{"formula": "Ni3Si (trinickel silicide)", "sg": "Pm-3m", "case": "interstitial H atom (H_{i}), 1 bar H2 atmosphere, in the absence of compound formation", "xc": "PBEsol on rescaled r2SCAN geometries", "remark": "not checked against measurements; beyond the dilute limit, so only a formal value", "log₁₀ ceq (dissolved H atoms per host atom, T = 100 °C)": 0.2, "log₁₀ ceq (dissolved H atoms per host atom, T = 400 °C)": -1.7}
{"formula": "NiSi (nickel monosilicide)", "sg": "Pnma", "case": "interstitial H atom (H_{i}), 1 bar H2 atmosphere, in the absence of compound formation", "xc": "RPBE on rescaled r2SCAN geometries", "remark": "not checked against measurements", "log₁₀ ceq (dissolved H atoms per host atom, T = 100 °C)": -18.3, "log₁₀ ceq (dissolved H atoms per host atom, T = 400 °C)": -11.8, "log₁₀ ceq (dissolved H atoms per host atom, T = 800 °C)": -8.7}
{"formula": "ZrB2 (zirconium boride)", "sg": "P6/mmm", "case": "interstitial H atom (H_{i}), 1 bar H2 atmosphere, in the absence of compound formation", "xc": "DFT (r2SCAN)", "remark": "not checked against measurements", "log₁₀ ceq (dissolved H atoms per host atom, T = 100 °C)": -23.9, "log₁₀ ceq (dissolved H atoms per host atom, T = 400 °C)": -14.9, "log₁₀ ceq (dissolved H atoms per host atom, T = 800 °C)": -10.7}
{"formula": "Hf (hafnium metal)", "sg": "P6_3/mmc", "case": "interstitial H atom (H_{i}), 1 bar H2 atmosphere, in the absence of compound formation", "xc": "PBEsol on rescaled r2SCAN geometries", "remark": "beyond the dilute limit, so only a formal value", "log₁₀ ceq (dissolved H atoms per host atom, T = 100 °C)": 2.5, "log₁₀ ceq (dissolved H atoms per host atom, T = 400 °C)": 0.0, "log₁₀ ceq (dissolved H atoms per host atom, T = 800 °C)": -1.1}
{"formula": "Ti2CN", "sg": "I41/amd", "case": "interstitial H, under 1 bar of H2, if no compound forms", "xc": "RPBE on rescaled r2SCAN geometries", "remark": "not checked against measurements", "log₁₀ ceq (dissolved H atoms per host atom, T = 100 °C)": -27.3, "log₁₀ ceq (dissolved H atoms per host atom, T = 400 °C)": -16.7, "log₁₀ ceq (dissolved H atoms per host atom, T = 800 °C)": -11.8}
{"formula": "TaN", "sg": "P-62m", "case": "interstitial H, under 1 bar of H2, if no compound forms", "xc": "RPBE on rescaled r2SCAN geometries", "remark": "not checked against measurements", "log₁₀ ceq (dissolved H atoms per host atom, T = 100 °C)": -18.6, "log₁₀ ceq (dissolved H atoms per host atom, T = 400 °C)": -12.0, "log₁₀ ceq (dissolved H atoms per host atom, T = 800 °C)": -9.0}
{"formula": "RuTi", "sg": "Pm-3m", "case": "interstitial H atom (H_{i}), 1 bar H2 atmosphere, in the absence of compound formation", "xc": "PBEsol on rescaled r2SCAN geometries", "remark": "not checked against measurements", "log₁₀ ceq (dissolved H atoms per host atom, T = 100 °C)": -8.5, "log₁₀ ceq (dissolved H atoms per host atom, T = 400 °C)": -5.9, "log₁₀ ceq (dissolved H atoms per host atom, T = 800 °C)": -4.7}
{"formula": "Os", "sg": "P63/mmc", "case": "H trapped at a vacancy, vacancies in equilibrium, under 1 bar of H2, if no compound forms", "xc": "RPBE on rescaled r2SCAN geometries", "remark": "not checked against measurements", "log₁₀ ceq (dissolved H atoms per host atom, T = 100 °C)": -47.0, "log₁₀ ceq (dissolved H atoms per host atom, T = 400 °C)": -27.4, "log₁₀ ceq (dissolved H atoms per host atom, T = 800 °C)": -18.4}
{"formula": "RuO2", "sg": "P42/mnm", "case": "interstitial H, under 1 bar of H2, if no compound forms", "xc": "r2SCAN+rVV10 on rescaled r2SCAN geometries", "remark": "not checked against measurements; run without spin, though r2SCAN would give the crystal moments", "log₁₀ ceq (dissolved H atoms per host atom, T = 400 °C)": -2.4, "log₁₀ ceq (dissolved H atoms per host atom, T = 800 °C)": -2.8}
{"formula": "Cu (copper)", "sg": "Fm-3m", "case": "interstitial H atom (H_{i}), 1 bar H2 atmosphere, in the absence of compound formation", "xc": "RPBE on rescaled r2SCAN geometries", "log₁₀ ceq (dissolved H atoms per host atom, T = 100 °C)": -10.9, "log₁₀ ceq (dissolved H atoms per host atom, T = 400 °C)": -7.5, "log₁₀ ceq (dissolved H atoms per host atom, T = 800 °C)": -5.9}
{"formula": "Ni3Al (trinickel aluminide)", "sg": "Pm-3m", "case": "interstitial H atom (H_{i}), 1 bar H2 atmosphere, in the absence of compound formation", "xc": "RPBE on rescaled r2SCAN geometries", "remark": "not checked against measurements; run without spin, though r2SCAN would give the crystal moments", "log₁₀ ceq (dissolved H atoms per host atom, T = 800 °C)": -2.5}
{"formula": "PtAl2 (platinum dialuminide)", "sg": "Fm-3m", "case": "interstitial H atom (H_{i}), 1 bar H2 atmosphere, in the absence of compound formation", "xc": "r2SCAN+rVV10 on rescaled r2SCAN geometries", "remark": "not checked against measurements", "log₁₀ ceq (dissolved H atoms per host atom, T = 100 °C)": -11.2, "log₁₀ ceq (dissolved H atoms per host atom, T = 400 °C)": -7.4, "log₁₀ ceq (dissolved H atoms per host atom, T = 800 °C)": -5.5}
{"formula": "TiSi (titanium monosilicide)", "sg": "Pnma", "case": "interstitial H atom (H_{i}), 1 bar H2 atmosphere, in the absence of compound formation", "xc": "DFT (r2SCAN)", "remark": "not checked against measurements", "log₁₀ ceq (dissolved H atoms per host atom, T = 100 °C)": -6.6, "log₁₀ ceq (dissolved H atoms per host atom, T = 400 °C)": -5.3, "log₁₀ ceq (dissolved H atoms per host atom, T = 800 °C)": -4.7}
{"formula": "TiN", "sg": "Fm-3m", "case": "interstitial H, under 1 bar of H2, if no compound forms", "xc": "PBEsol on rescaled r2SCAN geometries", "remark": "not checked against measurements", "log₁₀ ceq (dissolved H atoms per host atom, T = 100 °C)": -34.5, "log₁₀ ceq (dissolved H atoms per host atom, T = 400 °C)": -20.7, "log₁₀ ceq (dissolved H atoms per host atom, T = 800 °C)": -14.2}
{"formula": "Ir (iridium)", "sg": "Fm-3m", "case": "vacancy-trapped hydrogen, exposed to H2 gas at 1 bar, equilibrium vacancy population, compound formation suppressed", "xc": "PBEsol on rescaled r2SCAN geometries", "remark": "not checked against measurements", "log₁₀ ceq (dissolved H atoms per host atom, T = 100 °C)": -25.8, "log₁₀ ceq (dissolved H atoms per host atom, T = 400 °C)": -15.4, "log₁₀ ceq (dissolved H atoms per host atom, T = 800 °C)": -10.6}
{"formula": "Rh (metallic rhodium)", "sg": "Fm-3m", "case": "interstitial H atom (H_{i}), 1 bar H2 atmosphere, in the absence of compound formation", "xc": "RPBE on rescaled r2SCAN geometries", "log₁₀ ceq (dissolved H atoms per host atom, T = 100 °C)": -7.3, "log₁₀ ceq (dissolved H atoms per host atom, T = 400 °C)": -5.4, "log₁₀ ceq (dissolved H atoms per host atom, T = 800 °C)": -4.5}
{"formula": "Al3Sc", "sg": "Pm-3m", "case": "interstitial H, under 1 bar of H2, if no compound forms", "xc": "DFT (r2SCAN)", "remark": "not checked against measurements", "log₁₀ ceq (dissolved H atoms per host atom, T = 100 °C)": -12.3, "log₁₀ ceq (dissolved H atoms per host atom, T = 400 °C)": -8.1, "log₁₀ ceq (dissolved H atoms per host atom, T = 800 °C)": -6.1}
{"formula": "Co (cobalt metal)", "sg": "Fm-3m", "case": "vacancy-trapped hydrogen, 1 bar H2 atmosphere, ferromagnetic host with equilibrium vacancy content, ignoring any compound formation", "xc": "r2SCAN on rescaled RPBE geometries", "remark": "not checked against measurements; this functional tends to overestimate metals' moments", "log₁₀ ceq (dissolved H atoms per host atom, T = 100 °C)": -25.9, "log₁₀ ceq (dissolved H atoms per host atom, T = 400 °C)": -15.4, "log₁₀ ceq (dissolved H atoms per host atom, T = 800 °C)": -10.5}